CsRhCdH6 (P312) by DFT (r2SCAN) -> EFG Vzz (Cs) -12.4 ×10²¹ V/m², Cs-site field-gradient asymmetry parameter 0.00, Cs quadrupolar coupling magnitude 1.03 MHz, position of the highest-frequency peak in the cesium NQR spectrum 0.220 MHz, EFG Vzz (Rh) -0.27 ×10²¹ V/m², Rh-site field-gradient asymmetry parameter 0.00
ErFe6Ge6 (P6/mmm) by DFT (r2SCAN) -> EFG Vzz (Fe) -2.95 ×10²¹ V/m², Fe-site field-gradient asymmetry parameter 0.94